Calculated properties

Cd_In in H₂InAsO₅ (P1̄, triclinic) (sublattice concentration 1/4) was studied in r2SCAN, where its substitution energy equals 3.3 eV.

Within LDA, neutral Va_S (site 5 of 6) in Cd₂Zn₅S₆Te (R3m, rhombohedral) (42 atoms per supercell, pure elements as reference) is found to have a formation energy of 3.5 eV.

Within WC, In₂SnMoO₈ (Cmmm, orthorhombic) is found to have a hole mass (harmonic mean over directions) of 1.901 m_e.

Within HSE06, Re_Cr in C15 NbCr₂ (Fd3̄m, cubic) (sublattice concentration 1/16) is found to have a density of states within about 0.4 eV of the Fermi level of 0.709 states/eV per atom.